Simulation summary

CoCu₅Sn₆(112̄0) in R3̄, #148, film thickness 3.5 Å by PET-OMat-S (machine-learned potential) → surface energy 0.75 J/m2
CrRh₆Ga in P4/mmm, #123, point defect Ga_{Rh}[0] (next to 4 Ga and 8 Rh), 32 atoms/cell by DFT-r2SCAN → density of states within about 0.4 eV of the Fermi level 0.886 states/eV per atom, spin polarisation near the Fermi level 18.65 %, net spin moment of the cell 4.633 μB, largest spin moment on one atom 2.350 μB
WMoAl₂N₄ in P3m1, #156, point defect P_{N} (next to 4 Al), 1 of 16 replaced by DFT-HSE06 → theoretical gap between filled and empty levels 0.140 eV
iridium(III) fluoride(112̄0) in R3̄c, #167, film thickness 7.4 Å by DFT-PBEsol → ionization potential 6.77 eV
Y2Hf3Zn2 in R3m, Ga substituting for Zn (next to 4 Hf, 4 Y and 3 Zn), 1 in 8 by DFT-HSE06 → density of states within about 0.4 eV of the Fermi level 0.544 states/eV per atom
MgScGa in Pnma, #62 by PET-OMAD-S (machine-learned potential) → volume 19.6 Å³/atom
diindium selenide in P3̄m1, #164 by DFT-PBEsol → formation energy -0.29 eV/atom
In₆NPAs₄ in Pm, #6 by DFT (LDA) → theoretical gap between filled and empty levels 0.000 eV
AgIF₆ in Fm3̄m, #225, point defect Pt_{Ag}, 1 of 4 replaced by DFT-r2SCAN (remark: doubtful) → net spin moment of the cell 0.390 μB, largest spin moment on one atom 0.035 μB
ScMnAlS₄ in Imma, #74, point defect Sc_{Mn}[0], pure-element reservoirs, 28-atom supercell by AM05 (remark: doubtful: it includes the strain energy of another functional's geometry) → formation energy -3.52 eV
Ti₃Al₇ in P1̄, #2, point defect Al_{Ti}[0] (next to 10 Al and 2 Ti), 30-atom host supercell, Al-rich regime by DFT-r2SCAN → formation energy 0.03 eV
Hf₂TiS₄Se₂ in C2/m, #12 by DFT (LDA) (remark: doubtful: it includes the strain energy of another functional's geometry) → formation energy -1.58 eV/atom
RbNaLiAsCl₆ in R3, #146 by LAK (remark: doubtful: it includes the strain energy of another functional's geometry) → formation energy -1.63 eV/atom
luzonite Cu₃AsS₄, point defect Rh_{As}, 1 of 4 replaced by DFT-r2SCAN → density of states within about 0.4 eV of the Fermi level 0.239 states/eV per atom
La₈Zn(110) in I4/mmm, #139, film thickness 7.5 Å by DFT-r2SCAN → surface energy 0.73 J/m2
1T-niobium(IV) sulfide, point defect Mg_{Nb}, 25% Mg substitution by r2SCAN+D3(BJ)-ATM → density of states within about 0.4 eV of the Fermi level 0.286 states/eV per atom